Formula & Space group & Case & Theory & Remark & Result \\
\hline
rhombohedral LiCuHfBr6 & R3 & - & optB88-vdW & doubtful & mean electron effective mass 1.48 m_e \\
tetragonal CsNaMg2P2 & P4mm & - & r²SCAN & - & lattice constant a 4.370 Å; lattice constant c 8.545 Å; density 2.711 g/cm³; mean distance to the nearest neighbour 2.857 Å \\
Cd2SiGeP4 & I-4 & - & LDA & - & theoretical band gap 1.2 eV \\
orthorhombic KGa2F7 & Cmmm & - & HSE06 & - & theoretical smallest direct gap 6.550 eV \\
trigonal Hg5MnSe2Te4 & P3m1 & - & rMGGAC & not the ground state & largest spin moment on one atom 4.474 μB \\
ZnAl2O4 spinel & Fd-3m & -0.75% [111] uniaxial strain & DD-PBE0 & - & theoretical smallest direct gap 7.353 eV \\
tetragonal Pb2Fe2OS2F2 & I4/mmm & biaxially strained by -3% in the (001) plane, cell otherwise fixed & PET-OMat-S (machine-learned potential) & - & lowest optical phonon at the zone centre (negative if imaginary) 48.43 cm⁻¹ \\
tetragonal RbKCaH4 & I4mm & under +3.6% shear between [001] and [100] & HSE06 & - & theoretical band gap 4.4 eV \\